Calculated properties

Calculations on one adsorbed gold atom at a step with a triangular microfacet (B type) on the (111) surface of silver with transition-state theory on PBEsol with r2SCAN+rVV10's prefactor (remark: the same calculation in r2SCAN+rVV10 missed its lab check on barriers) yield a rate constant k(25 °C) per path for descent of the step by hopping of 250000 s⁻¹, a rate constant k(100 °C) per path for descent of the step by hopping of 5.6e+06 s⁻¹, a rate constant k(250 °C) per path for descent of the step by hopping of 1.9e+08 s⁻¹ and a rate constant k(400 °C) per path for descent of the step by hopping of 1.4e+09 s⁻¹.
With transition-state theory on PBEsol with r2SCAN+rVV10's prefactor, we obtain for a single Rh adatom at a square-microfacet (A-type) step on the Re(0001) surface (remark: the same calculation in r2SCAN+rVV10 missed its lab check on barriers) a rate constant k(25 °C) per path for descent of the step by hopping of 0.0018 s⁻¹, a rate constant k(100 °C) per path for descent of the step by hopping of 2.1 s⁻¹, a rate constant k(250 °C) per path for descent of the step by hopping of 6700 s⁻¹ and a rate constant k(400 °C) per path for descent of the step by hopping of 590000 s⁻¹.
Calculations on a single In adatom at a square-microfacet (A-type) step on the Zn(0001) surface with transition-state theory on r2SCAN+rVV10 (remark: this method missed its lab check on barriers; only a scale, as the barrier is under 3 kT) yield a rate constant k(400 °C) per path for descent of the step by hopping of 7.1e+10 s⁻¹.
Calculations on a single In adatom at a square-microfacet (A-type) step on the Al(111) surface with transition-state theory on r2SCAN+rVV10 (remark: this method missed its lab check on barriers) yield a rate constant k(25 °C) per path for descent of the step by hopping of 3.4e+08 s⁻¹, a rate constant k(100 °C) per path for descent of the step by hopping of 1.7e+09 s⁻¹, a rate constant k(250 °C) per path for descent of the step by hopping of 1.1e+10 s⁻¹ and a rate constant k(400 °C) per path for descent of the step by hopping of 2.9e+10 s⁻¹.